Computed values

At the G0W0@ωB97X-D3(BJ)//ωB97X-D3(BJ) level, gaseous HfCl3(OiPr) (name: trichloro(isopropoxo)hafnium) (remark: not checked against measurements) shows an ionization energy of occupied level 7, counted from the highest, degenerate levels grouped of 13.6 eV, an ionization energy of occupied level 8, counted from the highest, degenerate levels grouped of 13.6 eV, an ionization energy of occupied level 9, counted from the highest, degenerate levels grouped of 14.3 eV, an ionization energy of occupied level 10, counted from the highest, degenerate levels grouped of 14.4 eV, an ionization energy of occupied level 11, counted from the highest, degenerate levels grouped of 15.5 eV and an ionization energy of occupied level 12, counted from the highest, degenerate levels grouped of 16.2 eV.
According to HSE06, substitutional Cl on the O site paired with substitutional Si on the Al site in sapphire (Al2O3) (charge +1, spin 1/2, about C1 symmetry, nucleus: Cl with 3 Al at 2.12 to 2.23 Å and 1 Si at 2.38 Å, part of the defect, 2.38 Å from the atom with the most spin) (remark: this charge is never the stable one; the isotropic part lacks core polarization; in a test radical the isotropic part was over 25% off the all-electron value) has a ³⁵Cl principal hyperfine coupling constant of smallest magnitude of 60.9 MHz, a principal component of A(³⁵Cl) with the second-largest magnitude of 61.8 MHz and a ³⁵Cl principal hyperfine coupling constant of largest magnitude of 94.0 MHz.
According to r2SCAN with semicore states, an In atom (bonded to 6 O at 2.12 to 2.41 Å) in amorphous In-Zn mixed oxide with a molar In-to-Zn ratio of 2:1 (defect-free, melt-quenched sample 8) (remark: such values missed their lab check, which had only other elements; a learned potential made the glass; the sign means little, as η is near 1) has a ¹¹⁵In C_Q of 159 MHz.
According to r2SCAN + T-matrix and Boltzmann transport, substitutional Nb on the Si site in 4H-CSi (1×10²⁰ defects per cm³ on Si k sites of the 4H polytype, -1 charge state, 2 unpaired electrons each, excluding scattering by free carriers, orientationally averaged) (remark: this method missed its lab check on dopants that give free carriers; leaves out scattering by the defect's spin or reorientation; rough, as its electronic state depends on the k-points) has a κ_lat at 300 K with the defects modeled as pure mass disorder of 195 W/m·K.
At the r2SCAN with semicore states level, an O atom (bonded to 2 Ga and 1 Zn at 1.85 to 2.00 Å) (the higher in coupling of 2 such) in amorphous Ga-Zn mixed oxide with a molar Ga-to-Zn ratio of 5:1 (defect-free, melt-quenched sample 7) (remark: such values missed their lab check; a learned potential made the glass) shows a C_Q (e²qQ/h) of ¹⁷O of 5.46 MHz.
According to HSE06, an O vacancy near the interface of orthorhombic Hf0.5Zr0.5O2(100) on amorphous SiO2 (0.3 Å into the orthorhombic Hf0.5Zr0.5O2 from interface 2) (remark: one site in one model; this method missed its lab check) has a position of the 0/-1 level above the valence-band top of orthorhombic Hf0.5Zr0.5O2 of 5.09 eV and a position of the -1/-2 level above the valence-band top of orthorhombic Hf0.5Zr0.5O2 of 5.44 eV.
At the ωB97X-D3(BJ) level, the gas-phase addition W((CH3)3CN)2(N(CH3)2)2 + HCl → W((CH3)3CNH)((CH3)3CN)(N(CH3)2)2Cl shows a H···Cl separation in the product after cleavage of this bond of 2.40 angstrom, a Mayer's bond order for the ruptured hydrogen-chlorine bond in the reaction product of 0.03, a distance between the newly bonded W and Cl atoms in the product of 2.50 angstrom, a W-Cl Mayer BO (bond formed, product) of 0.77, a distance between the newly bonded H and N atoms in the product of 1.01 angstrom and a H-N Mayer BO (bond formed, product) of 0.93.
According to ωB97M-V/SMD//B3LYP-D4, the aqueous cleavage of the Zn-O bond of Zn(OH)(H2O)2-OZn(OH)(H2O)2 (a cluster model of an oxide of In, Ga, Zn or Sn, such as IGZO or ITO) by two HF (reactants plus 3 explicit H2O, preformed etchant complex conc. 1 M, incoming group attaches to the metal first) (remark: this method missed its lab check; includes the metal's uptake of water; the metal may hold too few waters; forms with a further bridge, which can be much lower, were left out) has a ΔG of the reactant complex vs. separated reactants (25 °C) of -70.5 kJ/mol, a relative Gibbs energy of TS1 (Zn-F formation, 25 °C, separated reactants taken as zero) of -56.5 kJ/mol, a Gibbs energy change at 25 °C from the separated reactants to the first intermediate (bond uncleaved, metal bearing a new group other than water) of -81.1 kJ/mol, a relative free energy of TS2 at 25 °C (Zn-F bond formation, separated reactants taken as zero) of -57.8 kJ/mol, a Gibbs energy of the 2nd intermediate with respect to the infinitely separated reactants at 25 °C (bond retained, new group other than water coordinated to the metal) of -82.0 kJ/mol and a ΔG(separated reactants → H-transfer TS3) at 25 °C of -44.8 kJ/mol.
According to TASK on r2SCAN geometries, SiGe:V (F-43m, N_V = 3.7×10²⁰ cm⁻³, 1.56% of Si sites) (non-SOC calculation, ordered alloy host at its undoped r2SCAN lattice constants, periodic neutral impurity array) (remark: not checked against measurements) has a V character of the CBM of 13 % and an energy of the minority-spin conduction band edge relative to the majority-spin edge of 0.023 eV.
At the PBEsol level, F interstitial at the coincidence-site interface between Si-terminated CoSi2(111) and Ta-terminated WC-type TaN(0001) (A = 0.86 nm² per solute, coincidence lattice of 7:12 surface meshes, azimuthal rotation 10.9°, TaN strained by -2.2% and -2.2%) (remark: not checked against measurements; an idealized interface, with no sites tried inside the TaN) shows a segregation energy from its most stable form, which pushes one Co off its site into an interstice, in bulk CoSi2 (negative if bound) (most stable site) of -0.89 eV.
According to r2SCAN, an O atom (bonded to 4 Zn; 3.79 Å from the defect) at an O vacancy (charge 0; the missing O was bonded to 1 In and 3 Zn; nearest metals Zn at 1.6 Å, In at 1.6 Å, Zn at 2.2 Å, Zn at 2.8 Å and In at 3.3 Å) in amorphous In-Zn mixed oxide with a molar In-to-Zn ratio of 1:2 (remark: such values missed their lab check; a learned potential made the glass; it may ionize in a larger cell) has a C_Q (e²qQ/h) of ¹⁷O of 1.85 MHz and an asymmetry ηQ of the quadrupole coupling tensor of 0.45.
According to r2SCAN on HSE06 geometries, substitutional N on the O site paired with substitutional Ti on the Hf site in HfO4Zr [Pc, no. 7] (polar orthorhombic phase, Hf and Zr in alternate (001) planes, charge 0, spin 1/2, on the O site with 2 Hf and 1 Zr at a mean 2.11 Å, about C1 symmetry, nucleus: O with 1 Hf at 2.10 Å, 2 Zr at 2.10 to 2.23 Å and 1 Ti at 2.32 Å, 2.69 Å from the atom with the most spin) (remark: this charge is never the stable one) has a CQ(¹⁷O) of -2.08 MHz and a Voronoi spin population of the atom of 0.040 electrons.